Simulation summary

| Formula | System | Method | Remark | Total Bader charge on the initial adsorbate atoms [e] | Adsorbate-induced work-function shift, Δφ [eV] | Unsigned net spin moment of the adsorbate by Hirshfeld population analysis [μB] |
|---|---|---|---|---|---|---|
| F2 on bare TiN(111) (Ti termination) | coverage 1.08 per nm², reacted: split into 2 × F (on Ti), 1 F-F bond opened | r²SCAN+rVV10 | the slab's magnetism is unchecked; the slab's magnetism is probably much exaggerated | -1.65 | -0.10 | 0.06 |